Simulation summary

compound, symmetry, system, measured, theory, remark, result
rhombohedral Ta₂Rh₂Cu₂Ni₃Pt₃, "R3m, No. 160", superlattice period 2 + 2, -, DFT (PBEsol), -, V/N 13.7 Å3/atom
monoclinic Y₂SnGe, "C2/m, No. 12", superlattice period 2 + 2, -, HSE06 hybrid DFT, -, DOS near EF (about ±0.4 eV) 0.412 states/eV per atom
FeCo4ZnGa2, P4/mmm, -, -, DFT (PBEsol), -, calculated density 9.185 g/cm^3; average nearest-neighbor distance ⟨dNN⟩ 2.434 Å; lattice parameter a 3.988 Å; lattice constant c 5.644 Å; average distance between Co and its 8 nearest neighbours 2.443 Å
Fe3C, P6322, -, Fe3C (Pnma): formation enthalpy 25.104 kJ/mol (298 K), r2SCAN meta-GGA, doubtful, formation energy per atom 0.13 eV atom⁻¹
orthorhombic W₂C₃, "Cmcm, No. 63", -, -, DFT (PBEsol), -, V/N 9.4 Å3/atom
monoclinic Ta₂Pd₅Ir₅, "P2/c, No. 13", superlattice period 2 + 2, -, r2SCAN meta-GGA, -, average distance between Ir and its 12 nearest neighbours 2.749 Å; average distance between Pd and its 12 nearest neighbours 2.783 Å
rhombohedral TaSeS, "R3m, No. 160", superlattice period 1 + 1, -, r2SCAN+D3(BJ), -, DOS near EF (about ±0.4 eV) 0.622 states/eV per atom
delafossite CuCoO₂, -, -, -, RPA@r2SCAN, -, formation energy per atom -1.04 eV atom⁻¹
LaLuO3, P2/m, 1 + 1 superlattice, -, HSE06 hybrid DFT, -, average distance between La and its 7 nearest neighbours 2.476 Å; average distance between Lu and its 7 nearest neighbours 2.406 Å
tetragonal CdPbP₂, "I-42d, No. 122", -, -, HSE06 hybrid DFT, doubtful: it includes the strain energy of another functional's geometry, formation energy per atom 0.06 eV atom⁻¹
Cu3In, Pmmn, -, -, r2SCAN meta-GGA, -, DOS near EF (about ±0.4 eV) 0.305 states/eV per atom
Hf4S2Se5Te, P3m1, -, -, DFT-LDA, -, DOS near EF (about ±0.4 eV) 0.196 states/eV per atom
hexagonal Mg₂PdAl, "P6₃/mmc, No. 194", -, -, EAM (force field), -, V/N 20.1 Å3/atom
orthorhombic MnFe, "Cmcm, No. 63", -, -, r2SCAN meta-GGA, -, DOS near EF (about ±0.4 eV) 1.308 states/eV per atom
orthorhombic Ti₄Ni₃Pt₃, "Amm2, No. 38", superlattice period 1 + 1, -, r2SCAN meta-GGA, -, DOS near EF (about ±0.4 eV) 0.653 states/eV per atom
Te2Se, -, "sheet, two layers, parallel, Te over Se", -, HSE12s, doubtful, electron affinity (EA) 5.29 eV